Crystal; Case; Functional; Minimum Al–Si separation [angstrom]; Minimum Al–Ni separation [angstrom]; net atomic charge of the Al solute from Bader analysis [e]; Δδ_n (normal expansion, relative to clean GB) [angstrom]
Al replacing Ni at a (110) twin boundary in NiSi (MnP-type); 1.47 solute atoms per nm²; DFT-r2SCAN; 2.47; 2.56; 2.07; 0.07